Computed values

| crystal | system | method | remark | activation energy from the adsorbed reactant [eV] |
|---|---|---|---|---|
| reaction Mo(CH2CHCH2)Cp(CO)2* → Mo(CH2CCH2)Cp(CO)2* + H* on Mo(321) precovered with 1.8 CH2CHCH2 per nm² | 1.67 nm² cell | r2SCAN+rVV10//rev-vdW-DF2 | the same calculation in rev-vdW-DF2 missed its lab check on clean surfaces' barriers; the layer rearranges into a higher form than its reference, and a lower one may exist; an adsorbate's ring lies on the surface, and has nearly left its metal; the search may have missed a lower arrangement of the layer | 1.07 |